Simulation summary

compound, space group, case, method, remark, result
CaGeSe2O8, R-3m, on the lattice of CaGeS2O8, SCAN, -, me* 0.45 m0
LaIrAs, I41md, -, optB88-vdW, "doubtful: the average over energy may be far from the value at the Fermi level itself, and can even change the other way", electronic density of states near the Fermi level (within about 0.2 eV) 0.577 states/eV per atom
hexagonal NpF3 (neptunium trifluoride), P63/m, -, PBEsol+U, -, calculated electronic band gap 3.45 eV
PNO2F6, C2/m, "+2% biaxial strain in the (001) plane, other dimensions held", B1WC, -, calculated electronic band gap 5.33 eV